Crystal	Space group	System	Theory	Remark	Common logarithm of the equilibrium N-to-host atom ratio in solid solution at 100 °C	Common logarithm of the equilibrium N-to-host atom ratio in solid solution at 400 °C	Common logarithm of the equilibrium N-to-host atom ratio in solid solution at 800 °C
platinum dialuminide	Fm3̄m, no. 225	nitrogen interstitial defect, p(NH₃) = p(H₂) = 1 bar, assuming no compound formation	PBEsol on rescaled r2SCAN geometries	not checked against measurements; the lowest interstitial has a host atom off its site, which may take a high barrier to reach; in the undisturbed crystal it would dissolve less, bind to vacancies much more strongly and perhaps move faster	-13.4	-6.4	-2.9
titanium diboride	P6/mmm, no. 191	nitrogen interstitial defect, N₂ partial pressure of 1 bar, provided no compound precipitates	RPBE on rescaled r2SCAN geometries	not checked against measurements	-70.7	-41.0	-27.2